First-principles data

4H-SiC, N$_{\mathrm{i}}$ center, 4H polytype, charge 0, spin 1/2, about Cs symmetry, nucleus: C with 4 Si at 1.84 to 1.89 Å, 3.83 Å from the atom with the most spin
functional: r2SCAN on HSE06 geometries
remark: in a test radical the isotropic part was over 25% off the all-electron value
isotropic HFCC for ¹³C: 13.8 MHz
axial component b of the carbon-13 hyperfine tensor (A∥ = a + 2b): 1.79 MHz